DFT results

According to DFT-PBEsol, the (11-20) surface plane of Ti4SnC2Se (P-6m2, #187) (8.0 Å thick) has a DOS within ~0.2 eV of EF of 0.513 states/eV per atom.
At the DFT-PBEsol level, the (001) surface plane of Ta2Mn (I4/mmm, #139) (19.3 Å thick) shows a DOS within ~0.2 eV of EF of 0.733 states/eV per atom.
At the DFT-PBEsol level, Y2GaSi2 (Immm, #71) shows a DOS within ~0.2 eV of EF of 0.480 states/eV per atom, a VRH shear modulus G of 56.25 GPa, a Young's modulus (Voigt–Reuss–Hill average) of 139.6 GPa, a Poisson's ratio νH in the Hill approximation of 0.241, a vL (polycrystal) of 5.691 km s⁻¹ and an isotropic aggregate VS of 3.325 km s⁻¹.
According to r2SCAN+SOC, the (100) surface plane of LaNiCuSi2 (I-4m2, #119) (6.1 Å thick) has a DOS within ~0.2 eV of EF of 0.654 states/eV per atom.
According to DFT-HSE06, the (101) surface plane of YSc4Pd5 (P4/mmm, #123) (9.8 Å thick) has a DOS within ~0.2 eV of EF of 0.491 states/eV per atom.
According to DFT-HSE06, the (11-20) surface plane of GaAl5 (P-6m2, #187) (4.3 Å thick) (remark: doubtful) has a DOS within ~0.2 eV of EF of 0.351 states/eV per atom.
At the DFT-HSE06 level, the (100) surface plane of SrRhSn (P4/nmm, #129) (9.0 Å thick) shows a DOS within ~0.2 eV of EF of 0.338 states/eV per atom.
According to r2SCAN+SOC, the (010) surface plane of Hf2Mo3Si4 (P21/c, #14) (10.0 Å thick) has a DOS within ~0.2 eV of EF of 0.485 states/eV per atom.
According to DFT-r2SCAN, In2CuAu3Sn3 (P3m1) has a DOS within ~0.2 eV of EF of 0.315 states/eV per atom.
According to DFT-r2SCAN, the (110) surface plane of MgSc2Ni (P4/mmm, #123) (9.0 Å thick) has a DOS within ~0.2 eV of EF of 0.901 states/eV per atom.
According to vdW-DF-cx, the (11-20) surface plane of V6Mo (R-3, #148) (5.6 Å thick) has a DOS within ~0.2 eV of EF of 1.662 states/eV per atom.
At the r2SCAN+D3(BJ) level, Bi2Te3-type In2Te3 (R-3m) shows a DOS within ~0.2 eV of EF of 0.231 states/eV per atom.
At the DFT-r2SCAN level, YZn2Ga2 (I4/mmm, #139) shows a DOS within ~0.2 eV of EF of 0.220 states/eV per atom.
At the DFT (LDA) level, the (001) surface plane of MgScPt (Pnma, #62) (4.1 Å thick) (remark: doubtful) shows a DOS within ~0.2 eV of EF of 0.572 states/eV per atom.
According to DFT-HSE06, the (10-10) surface plane of YCuPb (P63mc, #186) (7.9 Å thick) has a DOS within ~0.2 eV of EF of 0.392 states/eV per atom.
At the DFT-PBEsol level, the (100) surface plane of NdNi2Ge2 (I4/mmm, #139) (4.1 Å thick) shows a DOS within ~0.2 eV of EF of 1.590 states/eV per atom, a spin polarization around the Fermi energy of 59.27 % and a largest local magnetic moment (spin contribution) of 3.236 Bohr magnetons.
At the r2SCAN+D4+SOC level, a sheet of CuBi (Pmma) (1 layer) shows a DOS within ~0.2 eV of EF of 0.217 states/eV per atom.
According to r2SCAN+SOC, the (101) surface of TaMoN (P4/nmm) (11.4 Å film) (remark: doubtful) has a DOS within ~0.2 eV of EF of 0.478 states/eV per atom.
According to DFT-HSE06, a (100) film of Hf2Co2In (about 7 Å thick (on the ordered crystal's own axes)) has a DOS within ~0.2 eV of EF of 0.502 states/eV per atom.
At the DFT-HSE06 level, the (100) surface plane of Pt2Cu5Ge (Pbam, #55) (10.5 Å thick) shows a DOS within ~0.2 eV of EF of 0.229 states/eV per atom.
According to DFT-PBEsol, the (110) surface plane of Y3Cu2Al (P4/mmm, #123) (7.3 Å thick) has a DOS within ~0.2 eV of EF of 0.966 states/eV per atom.
At the DFT-PBEsol level, the (0001) surface plane of Fr3As (P63/mmc, #194) (22.7 Å thick) shows a DOS within ~0.2 eV of EF of 0.637 states/eV per atom.
According to DFT-PBEsol, the (100) surface of MoPtNi2 (I-4m2) (5.4 Å film) has a DOS within ~0.2 eV of EF of 1.179 states/eV per atom.
At the r2SCAN+D3(BJ) level, the (10-10) surface of Cu11Al (P-62m) (11.4 Å film) (remark: doubtful) shows a DOS within ~0.2 eV of EF of 0.347 states/eV per atom.